kesterite SnZnCu2Se4 (I-4), self-trapped hole / r²SCAN (remark: no self-trapped carrier was found) / stabilisation energy of the self-trapped state 0.00 eV
InN (F-43m), Sn on In's site / r²SCAN with HSE06 band edges (remark: further charges may be stable; Its formation energy is below zero at every Fermi level, so either the crystal takes up this defect in bulk, or a competing phase that would limit it isn't listed) / charge-state transition level (+/0) referenced to the VBM 0.46 eV / donor ionization energy (+/0) 0.01 eV
diamond-cubic Si, diffusion of interstitial gallium, q=+1 / r²SCAN / 3D migration barrier 1.33 eV
CsSbF6 (R-3), O on F's site / r²SCAN with HSE06 band edges / no. of unpaired electrons for defect charge +1 2 / no. of unpaired electrons for defect charge 0 1 / no. of unpaired electrons for defect charge -1 0.00